Computed values

Within MS-B86bl, FeW$_{2}$B$_{2}$ (space group P4/mbm) is found to have a density of states within about 0.2 eV of the Fermi level of 0.404 states/eV per atom, a spin polarisation near the Fermi level of -26.82 % and a largest spin moment on one atom of 1.692 μB.

Within DFT (r2SCAN), CeSi$_{2}$ (space group I4$_{1}$/amd) (same cell size and shape as PuSi$_{2}$) is found to have a density of states within about 0.2 eV of the Fermi level of 1.449 states/eV per atom.

Ti2InN (space group P63/mmc) (-2.4% uniaxial strain along [1-100], other dimensions held) was studied in v2-sregTM, where its density of states within about 0.2 eV of the Fermi level equals 0.495 states/eV per atom.

YSi$_{2}$ (space group I4$_{1}$/amd) (same cell size and shape as USi$_{2}$) was studied in LAK, where its density of states within about 0.2 eV of the Fermi level equals 0.390 states/eV per atom.

Within MN12-SX, AuZr$_{3}$ (space group P4/mmm) is found to have a density of states within about 0.2 eV of the Fermi level of 0.549 states/eV per atom and a mean Fermi velocity of 3.749 10⁵ m/s.

PdSc$_{2}$Si$_{2}$ (space group C2/m) (under uniaxial strain of -1.2% in the [001] direction) was studied in DFT-PBEsol (remark: doubtful: the average over energy may be far from the value at the Fermi level itself, and can even change the other way), where its density of states within about 0.2 eV of the Fermi level equals 0.705 states/eV per atom.

Within DFT-PBEsol, C15 Co$_{2}$Nb (uniaxial strain ∥ [111]: -3.6%, transverse dimensions constant) is found to have a density of states within about 0.2 eV of the Fermi level of 1.498 states/eV per atom, an energy relative to the unstrained cell of 25.47 meV/atom and a uniaxial stress, positive in tension of -19.08 GPa.

AlIn$_{2}$PAs$_{2}$ (space group P$\bar{3}$m1) was studied in BEEF-vdW, where its density of states within about 0.2 eV of the Fermi level equals 0.532 states/eV per atom.

CrP2Se6 (space group R3) was studied in GAM, where its density of states within about 0.2 eV of the Fermi level equals 0.524 states/eV per atom, its spin polarisation near the Fermi level equals 84.43 % and its largest spin moment on one atom equals 3.079 μB.

InSc$_{4}$SeS$_{2}$ (space group P2/m) was studied in DFT (LDA), where its density of states within about 0.2 eV of the Fermi level equals 0.504 states/eV per atom.

Within OFR2, Zn$_{2}$RuTi$_{3}$ (space group P4/mmm) is found to have a density of states within about 0.2 eV of the Fermi level of 0.440 states/eV per atom.

Sc$_{6}$C (space group P$\bar{3}$1m) was studied in hybrid DFT (HSE06), where its density of states within about 0.2 eV of the Fermi level equals 0.952 states/eV per atom, its shear modulus (Hill average) equals 29.49 GPa, its Young's modulus (Hill average) equals 76.09 GPa, its elastic constant C11 equals 122.7 GPa, its elastic constant C12 equals 46.97 GPa and its elastic constant C13 equals 14.60 GPa.

Within HSE03, Ni$_{5}$Co (space group P4/mmm) ((001) plane strained biaxially by +1.5%) is found to have a density of states within about 0.2 eV of the Fermi level of 0.472 states/eV per atom, a spin polarisation near the Fermi level of -58.61 % and a largest spin moment on one atom of 2.147 μB.

Within vdW-DF2, Al$_{2}$PdPt$_{3}$Y$_{2}$ (space group P3m1) (under uniaxial strain of -0.5% in the [0001] direction) is found to have a density of states within about 0.2 eV of the Fermi level of 0.513 states/eV per atom, an energy relative to the unstrained cell of 0.144 meV/atom and a uniaxial stress, positive in tension of -0.438 GPa.

L12 AlPt$_{3}$ was studied in hybrid DFT (HSE06), where its density of states within about 0.2 eV of the Fermi level equals 0.511 states/eV per atom and its mean Fermi velocity equals 5.235 10⁵ m/s.

Ta2RuGe2 (space group P4/mbm) (on the lattice of Hf2RuGe2) was studied in DFT-PBEsol, where its density of states within about 0.2 eV of the Fermi level equals 0.438 states/eV per atom, its shear modulus (Hill average) equals 78.90 GPa, its Young's modulus (Hill average) equals 201.8 GPa, its elastic constant C11 equals 259.1 GPa, its elastic constant C12 equals 91.98 GPa and its elastic constant C13 equals 116.1 GPa.